| Compound | Case | Method | Remark | Result |
|---|---|---|---|---|
| amorphous HfO2 with 6.7 OH·nm⁻² following the surface reaction O-H* + Ru(dmpd)2 → O-Ru(dmpd)* + Hdmpd | reaction Ru(dmpd)* + H2 → RuH(dmpd)* + H* (with that H on an atom that held the fragment), 1.19 nm² surface unit cell | HSE06-D3(BJ)//r2SCAN+rVV10 | not checked against measurements; one patch of a glass that a learned potential made; the precursor's own reaction is doubtful; the product is barely a minimum | reaction energy before product desorption, relative to the separated reactants 0.45 eV |
| bare Ru(0001) slab | reaction Hf(NMe2)4 → C8H23HfN4* + H* (by C-H scission; Hf(NMe2)4 = tetrakis(dimethylamido)hafnium) at a full inhibitor layer of 1-hexene (bound by BuCHCH2 → C6H11* + ½ H2; 4.4 per nm²), in-plane cell area 1.57 nm², pressure of the gas 10 Pa | transition-state theory on optB88-vdW//r2SCAN+rVV10 | not checked against measurements; assumes that the H is carried off; the inhibitors move aside, over an unknown barrier; with estimated vibrations | log10 of the site-normalised net rate (s⁻¹) at 150 °C, parallel reactions not considered -26.9; log10 of the site-normalised net rate (s⁻¹) at 250 °C, parallel reactions not considered -23.0; log10 of the site-normalised net rate (s⁻¹) at 350 °C, parallel reactions not considered -20.4 |
| amorphous SiO2 surface with an OH density of 4.1 nm⁻² | reaction C6H6O3P* + H* → C6H6 + HO3P* at a full inhibitor layer of phenylphosphonic acid (bound by PhPO3H2 + OH* → PC6H6O3* + H2O; 3.4 per nm²), 1.45 nm² surface unit cell | transition-state theory on ωB97M-V//r2SCAN+rVV10 | r2SCAN+rVV10 missed its lab check on layers' densities and losses; one patch of a glass that a learned potential made; other bonds change too; the slab has a lower form; with estimated vibrations | log10 k_fwd (k_fwd in s⁻¹) at 250 °C -19.8 |
| bare C54-phase TiSi2(001) | reaction Ru(EtCp)(dmpd) → C14H19Ru* + H* (by C-H scission; Ru(EtCp)(dmpd) = (2,4-dimethylpentadienyl)(ethylcyclopentadienyl)ruthenium), in-plane cell area 1.57 nm², pressure of the gas 10 Pa | transition-state theory on optB88-vdW//r2SCAN+rVV10 | r2SCAN+rVV10 missed its lab check on sticking probabilities; a higher saddle may lie on the way; other bonds change too; the slab has a lower form; with estimated vibrations | base-10 logarithm of the reverse rate coefficient in s⁻¹ at 250 °C -1.9 |
| clean (110)-oriented NiAl surface | reaction [C6H6N]* + MoO2Cl2 → Cl* + [C6H6N]MoO2Cl at a full inhibitor layer of aniline (bound by aniline → C6H6N* + ½ H2; 4.3 per nm²), in-plane cell area 0.92 nm², pressure of the gas 10 Pa | transition-state theory on rev-vdW-DF2//r2SCAN+rVV10 | not checked against measurements; from a constrained structure, not a true saddle; the top may be a constrained point on the way into the layer; with estimated vibrations | log10 of the rate constant from the adsorbed state in s⁻¹ at 400 °C 0.4 |
| hydroxylated hexagonal La2O3(0001) (10.0 OH/nm²) | MoF6 adsorbed, 1.20 nm² surface unit cell | r2SCAN+rVV10 | not checked against measurements; includes a surface proton's move; the slab has a lower form; the surface has many forms, and lower ones may exist | energy change on adsorption of the intact molecule (negative if bound) -3.59 eV |
| disordered RuO2/Ru(0001) with 3.8 OH nm⁻², a stand-in for ruthenium's native oxide | reaction O-H* + Mo(NtBu)2(NMe2)2 → O-Mo(NtBu)(NHtBu)(NMe2)2* (Mo(NtBu)2(NMe2)2 = bis(tert-butylimido)bis(dimethylamido)molybdenum), in-plane cell area 1.57 nm², pressure of the gas 10 Pa | transition-state theory on optB88-vdW//r2SCAN+rVV10 | r2SCAN+rVV10 missed its lab check on sticking probabilities; a structure isn't fully relaxed; includes a change of the surface's moments; its electronic state is in doubt; one patch of a glass that a learned potential made; the product can fall back, so it assumes a further step that takes 1 s; with estimated vibrations | log10 of the site-normalised net rate (s⁻¹) at 150 °C, parallel reactions not considered -5.3; log10 of the site-normalised net rate (s⁻¹) at 250 °C, parallel reactions not considered -4.4; log10 of the site-normalised net rate (s⁻¹) at 350 °C, parallel reactions not considered -3.7; log10 of the site-normalised net rate (s⁻¹) at 450 °C, parallel reactions not considered -3.3 |
| bare Cu(111) slab | reaction Ta(NMe2)5 → Ta(NMe2)4* + NMe2* (Ta(NMe2)5 = pentakis(dimethylamido)tantalum) at a full inhibitor layer of aniline (bound by aniline → C6H6N* + ½ H2; 5.4 per nm²), in-plane cell area 1.48 nm², pressure of the gas 10 Pa | transition-state theory on rev-vdW-DF2//r2SCAN+rVV10 | not checked against measurements; a higher saddle may lie on the way; a surface atom is drawn up, over an unknown barrier; an unconfirmed saddle; with estimated vibrations | activation energy of the reaction from the adsorbed state, from the local Arrhenius slope at 250 °C 2.50 eV; log10 of the rate constant from the adsorbed state in s⁻¹ at 250 °C -10.0; log10 of the forward turnover frequency in s⁻¹ at 250 °C, neglecting the reverse reaction -21.3 |
| beta-Si3N4 (0001) with 6.0 OH and 6.0 NH groups per nm² | reaction O-H* + Ru(C6H6)(chd) → O-Ru(C6H6)(chd·H)* (Ru(C6H6)(chd) = (benzene)(1,3-cyclohexadiene)ruthenium), in-plane cell area 1.50 nm², pressure of the gas 10 Pa | transition-state theory on optB88-vdW//r2SCAN+rVV10 | r2SCAN+rVV10 missed its lab check on sticking probabilities; a lower path may exist; the product can fall back, so it assumes a further step that takes 1 s; the saddle may be that of another motion; the slab has a lower form | log10 of the site-normalised net rate (s⁻¹) at 150 °C, parallel reactions not considered -12.6; log10 of the site-normalised net rate (s⁻¹) at 250 °C, parallel reactions not considered -13.1; log10 of the site-normalised net rate (s⁻¹) at 350 °C, parallel reactions not considered -13.4; log10 of the site-normalised net rate (s⁻¹) at 450 °C, parallel reactions not considered -13.6 |
| bare W(110) slab | reaction [C4H9S]* + Mo(NMe2)4 → NMe2* + [C4H9S]Mo(NMe2)3 (Mo(NMe2)4 = tetrakis(dimethylamido)molybdenum) at a full inhibitor layer of butanethiol (bound by BuSH → C4H9S* + ½ H2; 6.1 per nm²), less one molecule per cell,, 1.48 nm² surface unit cell | optB88-vdW//r2SCAN+rVV10 | not checked against measurements; from a constrained structure, not a true saddle; the reference layer relaxed to a lower form | E_TS relative to the separated reactants 5.01 eV; E_a from the adsorbed state 5.80 eV |
| Si0.5Ge0.5(100)-(2×1) with the dangling bond of each dimer atom saturated by one H | reaction Si-H* + MoF6 → Si-F* + MoHF5, 1.22 nm² surface unit cell | r2SCAN+rVV10 | this method missed its lab check on barriers; one random arrangement of the alloy; the path was followed in a higher electronic state | E_TS relative to the separated reactants 0.26 eV |
| bare Ir(111) slab | reaction SiC5H14N* → SiC4H12N* + CH* + H* at a full inhibitor layer of (dimethylamino)trimethylsilane (bound by SiMe3(NMe2) → SiC5H14N* + ½ H2; 1.9 per nm²), 1.59 nm² surface unit cell | rev-vdW-DF2//r2SCAN+rVV10 | r2SCAN+rVV10 missed its lab check on layers' densities and losses; other bonds change too; the products may lie far above their lowest places | reaction energy ΔE, products in the adsorbed state -0.91 eV |
| clean (111) face of CoSi2 exposing a Si-Co-Si triple layer | reaction Ru(tmm)(CO)3 → Ru(tmm)(CO)2* + CO* (Ru(tmm)(CO)3 = tricarbonyl(trimethylenemethane)ruthenium) at a full inhibitor layer of (dimethylamino)trimethylsilane (bound by SiMe3(NMe2) → SiC5H14N* + H*; 2.7 per nm²), less one molecule per cell,, in-plane cell area 1.10 nm², pressure of the gas 10 Pa | transition-state theory on rev-vdW-DF2//r2SCAN+rVV10 | not checked against measurements; from a constrained structure, not a true saddle; the top may be a constrained point on the way into the layer; with estimated vibrations | activation energy of the reaction from the adsorbed state, from the local Arrhenius slope at 250 °C 1.34 eV; log10 of the rate constant from the adsorbed state in s⁻¹ at 250 °C -0.9; base-10 logarithm of the reverse rate coefficient in s⁻¹ at 250 °C -6.8; log10 of the reaction probability at 250 °C -13.3 |
| bare Rh(111) | reaction [C6H6N]* + MoO2Cl2 → Cl* + [C6H6N]MoO2Cl at a full inhibitor layer of aniline (bound by aniline → C6H6N* + ½ H2; 3.0 per nm²), 0.99 nm² cell | r2SCAN+rVV10 | not checked against measurements; r2SCAN+rVV10's magnetism here may be an artefact | reaction energy before product desorption, relative to the separated reactants -0.28 eV |
| OH-covered wurtzite CoO(0001) (5.7 bridging OH/nm²) as a model for the native oxide on Co | reaction MoO2Br2 → MoO2Br* + Br* (with one of the surface's O pulled off it and onto the Mo in the product's settled form), 1.40 nm² surface unit cell | rev-vdW-DF2//r2SCAN+rVV10 | r2SCAN+rVV10 missed its lab check on barriers; a lower path may exist; an unconfirmed saddle; this method nearly closes the oxide's gap | E_TS relative to the separated reactants -1.79 eV |
| bare TiN(100) | reaction [C5H7O2]* + Mo(C6H6)2 → [C5H7O2]Mo(C6H6)* + C6H6 at a full inhibitor layer of acetylacetone (enol) (bound by Hacac → C5H7O2* + ½ H2; 3.4 per nm²), less one molecule per cell,, 1.78 nm² cell, gas at 10 Pa | transition-state theory on rev-vdW-DF2//r2SCAN+rVV10 | not checked against measurements; its electronic state is in doubt; the top may be a constrained point on the way into the layer; with estimated vibrations | activation energy of the reaction from the adsorbed state, from the local Arrhenius slope at 250 °C 1.33 eV; log10 of the rate constant from the adsorbed state in s⁻¹ at 250 °C -0.1 |
| a-Si2N2O with NH2, OH and NH surface densities of 1.7, 3.4 and 3.4 nm⁻² | reaction O-H* + Ru(EtCp)2 → O-Ru(EtCp)* + EtCpH (Ru(EtCp)2 = bis(ethylcyclopentadienyl)ruthenium) at a full inhibitor layer of (dimethylamino)trimethylsilane (bound by SiMe3(NMe2) + H* → SiC3H9* + C2H7N; 2.5 per nm²), 1.18 nm² surface unit cell | optB88-vdW//r2SCAN+rVV10 | not checked against measurements; from a constrained structure, not a true saddle; its edge-sharing tetrahedra may be unusually reactive; one patch of a glass that a learned potential made; the slab has a lower form | E_TS relative to the separated reactants 4.05 eV; E_a from the adsorbed state 4.93 eV; ΔE_TS, inhibited minus uninhibited surface, each at its best site 3.21 eV |
| bare Ta(110) slab | reaction Hf(NMe2)4 → HfC6H18N3* + C2H5N* + H* (in which further bonds part too; Hf(NMe2)4 = tetrakis(dimethylamido)hafnium), 1.23 nm² surface unit cell | RPBE//r2SCAN+rVV10 | r2SCAN+rVV10 missed its lab check on barriers | E_a from the adsorbed state 0.61 eV; E_TS relative to the separated reactants 0.51 eV |
| amorphous Al2O3 surface with an OH density of 7.2 nm⁻² | reaction O-H* + WOCl4 → O-WOCl3* + HCl at a full inhibitor layer of aniline (bound by aniline + OH* → C6H6N* + H2O; 4.5 per nm²), in-plane cell area 1.11 nm², pressure of the gas 10 Pa | transition-state theory on HSE06-D3(BJ)//r2SCAN+rVV10 | not checked against measurements; from a constrained structure, not a true saddle; its electronic state is in doubt; one patch of a glass that a learned potential made; the final products' energy is unknown; the slab has a lower form; with estimated vibrations | log10 of the site-normalised net rate (s⁻¹) at 250 °C, parallel reactions not considered -33.1; log10 of the site-normalised net rate (s⁻¹) at 400 °C, parallel reactions not considered -25.9; log10 of the site-normalised net rate (s⁻¹) at 550 °C, parallel reactions not considered -21.3 |
| AlN(0001), with NH2 on three in four of the top Al atoms and NH3 on the rest, carrying the product of Mo(C6H6)2 → Mo(C6H6)* + C6H6 | H2 adsorbed, 1.00 nm² surface unit cell | rev-vdW-DF2//r2SCAN+rVV10 | not checked against measurements; the polar slab has an unscreened field; the precursor's own reaction is doubtful | energy change on adsorption of the intact molecule (negative if bound) -0.05 eV |
| hydroxylated rutile SnO2(110) carrying 4.7 terminal OH per nm² and 4.7 bridging OH per nm² | reaction O-[C3H9Si]* + MoO2Cl2 → O-MoOCl2(O[C3H9Si])* at a full inhibitor layer of (dimethylamino)trimethylsilane (bound by SiMe3(NMe2) + H* → SiC3H9* + C2H7N; 2.3 per nm²), less one molecule per cell,, in-plane cell area 1.29 nm², pressure of the gas 10 Pa | transition-state theory on optB88-vdW//r2SCAN+rVV10 | not checked against measurements; a structure isn't fully relaxed; from a constrained structure, not a true saddle; sensitive to the slab's thickness; with estimated vibrations | log10 of the rate constant from the adsorbed state in s⁻¹ at 400 °C -0.3 |
| H-terminated Si(100)-(2×1), one H per surface dimer atom | reaction Si-H* + Mo(NtBu)2(NMe2)2 → Si-Mo(NtBu)2(NMe2)* + HNMe2 (Mo(NtBu)2(NMe2)2 = bis(tert-butylimido)bis(dimethylamido)molybdenum), in-plane cell area 2.36 nm², pressure of the gas 10 Pa | transition-state theory on r2SCAN+rVV10 | this method missed its lab check on sticking probabilities; a higher saddle may lie on the way | activation energy of the reaction from the adsorbed state, from the local Arrhenius slope at 250 °C 0.54 eV; log10 of the prefactor of the reaction from the adsorbed state in s⁻¹ at 250 °C 13.3; log10 of the rate constant from the adsorbed state in s⁻¹ at 250 °C 8.1; log10 of the reaction probability at 250 °C -5.9 |
| bare cubic TaN(100), distorted | reaction Mo(cht)(CO)3 → Mo(cht)(CO)2* + CO* (Mo(cht)(CO)3 = tricarbonyl(cycloheptatriene)molybdenum), in-plane cell area 1.54 nm², pressure of the gas 10 Pa | transition-state theory on rev-vdW-DF2//r2SCAN+rVV10 | this method missed its lab check on sticking probabilities; a structure isn't fully relaxed; its electronic state is in doubt; the adsorbed molecule has a nearly broken bond; the ideal slab's distortion is peculiar to this cell; the product can fall back, so it assumes a further step that takes 1 s; with estimated vibrations | log10 of the site-normalised net rate (s⁻¹) at 150 °C, parallel reactions not considered -7.4; log10 of the site-normalised net rate (s⁻¹) at 250 °C, parallel reactions not considered -5.9; log10 of the site-normalised net rate (s⁻¹) at 350 °C, parallel reactions not considered -4.9; log10 of the site-normalised net rate (s⁻¹) at 450 °C, parallel reactions not considered -4.2 |
| amorphous TiO2 with 4.1 OH/nm² after O-H* + Mo(cht)(CO)3 → O-Mo(CO)3(cht·H)* | reaction Mo(CO)3(cht·H)* + H2 → Mo(CO)2(cht·H)(H2)* + CO, in-plane cell area 1.46 nm², pressure of the gas 10 Pa | transition-state theory on r2SCAN+rVV10 | not checked against measurements; a lower path may exist; one patch of a glass that a learned potential made; the ligand could probably leave far faster unaided | activation energy of the reaction from the adsorbed state, from the local Arrhenius slope at 250 °C 0.96 eV; log10 of the prefactor of the reaction from the adsorbed state in s⁻¹ at 250 °C 17.2; log10 of the rate constant from the adsorbed state in s⁻¹ at 250 °C 8.0; log10 of the reaction probability at 250 °C -9.3 |
| bare Mo(110) slab | reaction Mo(CO)6 → Mo(CO)6* (between the inhibitors) at a full inhibitor layer of pyridine (bound by pyridine → C5H4N* + ½ H2; 4.6 per nm²), less one molecule per cell,, in-plane cell area 1.54 nm², pressure of the gas 10 Pa | transition-state theory on rev-vdW-DF2//r2SCAN+rVV10 | not checked against measurements; from a constrained structure, not a true saddle; the top may be a constrained point on the way into the layer; with estimated vibrations | log10 of the rate constant from the adsorbed state in s⁻¹ at 250 °C 8.6 |